{"compound": "CoCl2* → CoCl* + Cl* on a CoAl(110) slab (Al/Co-terminated) with a preadsorbed Cl coverage of 6.6 nm⁻²", "system": "slab cell with a surface area of 0.91 nm²", "method": "rev-vdW-DF2", "remark": "the saddle has no imaginary mode on a rigid slab", "transition-state Co–Cl bond length for the bond being broken [Å]": 3.32, "net adsorbate charge at the transition state from Bader analysis [e]": -1.30, "zero-point vibrational energy correction to the forward reaction barrier [eV]": -0.01}
{"compound": "CoCl2(ad) → CoCl(ad) + Cl(ad) on Co/Si-terminated CoSi(100) precovered with CH3 at 6.8 × 10¹⁴ cm⁻²", "system": "slab cell with a surface area of 1.17 nm²", "method": "rev-vdW-DF2", "remark": "the barrier may be too high, as the path starts above the reactants' lowest state; the layer rearranges into a higher form than its reference, and a lower one may exist", "transition-state Co–Cl bond length for the bond being broken [Å]": 2.96, "magnitude of the TS imaginary frequency with the slab atoms held fixed [cm^-1]": 72, "net adsorbate charge at the transition state from Bader analysis [e]": -0.89, "zero-point vibrational energy correction to the forward reaction barrier [eV]": -0.03}